{"compound": "intermetallic WFePt2", "space_group": "I4/mmm", "method": "r²SCAN", "remark": "doubtful: it includes the strain energy of another functional's geometry", "heat of formation [eV atom⁻¹]": -0.2}
{"compound": "nickel selenide (Ni2Se3)", "space_group": "R-3", "method": "GGA-PBEsol", "heat of formation [eV atom⁻¹]": -0.3}
{"compound": "Ti3Au5", "space_group": "P4/mmm", "method": "GAM", "remark": "doubtful: it includes the strain energy of another functional's geometry", "heat of formation [eV atom⁻¹]": -0.1}
{"compound": "intermetallic Zr4IrPt", "space_group": "P4/mcc", "method": "GGA-PBEsol", "heat of formation [eV atom⁻¹]": -0.7}
{"compound": "Y2ZnSn", "space_group": "P21/m", "method": "DFT-LDA", "remark": "doubtful: it includes the strain energy of another functional's geometry", "heat of formation [eV atom⁻¹]": -0.6}
{"compound": "ordered Ba0.25Ca0.75Se", "space_group": "Imma", "method": "SOGGA", "heat of formation [eV atom⁻¹]": -1.9}
{"compound": "iron cobalt nickel boride (Fe3Co2Ni3B4)", "space_group": "Cm", "method": "GGA-PBEsol", "heat of formation [eV atom⁻¹]": -0.3}
{"compound": "beryllium mercury telluride (BeHg3Te4)", "space_group": "Amm2", "method": "PET-OMat-S (machine-learned potential)", "heat of formation [eV atom⁻¹]": -0.2}
{"compound": "intermetallic Ti2WCu4Al", "space_group": "P21/m", "method": "GGA-PBEsol", "heat of formation [eV atom⁻¹]": 0.0}
{"compound": "NiO6SrTe", "space_group": "P312", "method": "r2SCAN+rVV10", "heat of formation [eV atom⁻¹]": -1.7}
{"compound": "ordered Cs0.5Rb0.5LiCdTe2", "space_group": "C222", "method": "PET-OMat-S (machine-learned potential)", "heat of formation [eV atom⁻¹]": -0.9}
{"compound": "zinc selenide", "space_group": "P42/mnm", "method": "GGA-PBEsol", "heat of formation [eV atom⁻¹]": -0.6, "experiment": "ZnSe (F-43m): formation enthalpy -163 kJ/mol (298 K)"}